DFT results

r2SCAN predicts that ordered Mg0.125Zn0.875O [P3m1] (+3% (0001) biaxial strain) has an energy relative to the unstrained cell of 13.69 meV/atom and a mean in-plane stress, positive in tension of 5.968 GPa. PET-MAD-S 1.6 (machine-learned potential) predicts that ordered Sn0.125Ge0.125Si0.75 [R3m] has an energy of formation of 0.07 eV/atom. r2SCAN predicts that ZnNa2SiS4 [I-4] (remark: without LO-TO splitting) has a top optical phonon of 517 cm-1. PBEsol predicts that Ga3Ir3TiHf2Mg3 [Imm2] (remark: doubtful) has a static permittivity of 35.7. LDA gives Al4PAs2Sb [I-4] an energy of formation of -0.40 eV/atom. LDA gives ZrHfCO [P4/mmm] (remark: without LO-TO splitting) a top optical phonon of 568 cm-1. PBEsol predicts that Rh2AlSc [Fm-3m] has a volume of 14.6 Å³/atom. r2SCAN predicts that InCdRh2 [P4/mmm] has a calculated band gap of 0.00 eV. HISS gives H [I4/mmm] (1 GPa) a calculated band gap of 10.75 eV. Experiment gives H2 (solid, P63/mmc) an optical gap of 10.9 eV (electronic excitation threshold at zero pressure). r2SCAN gives AlLaSn [P4/nmm] an energy of formation of -0.49 eV/atom. r2SCAN predicts that ordered Pd2Ge0.5Si0.5 [P4mm] (in the Ni4GeSi lattice) has a resistivity from phonons at 300 K (in the basal plane) of 10.96 μΩ cm, a resistivity from phonons at 300 K (along c) of 13.74 μΩ cm, an electron-phonon coupling constant λ of 0.166 and an electrons' mean free path at 300 K of 27.52 nm. PBEsol gives CdPb3Se2Te2 [R3m] an elastic Debye temperature of 172.5 K.